Compound, Space group, System, Method, Computed band gap [eV]
AlGaS2Se, Cc, -, HSE06, 3.63
hexagonal HfV₆Sn₆ (101̄1), P6/mmm, film thickness 8.3 Å, HSE06, 0.00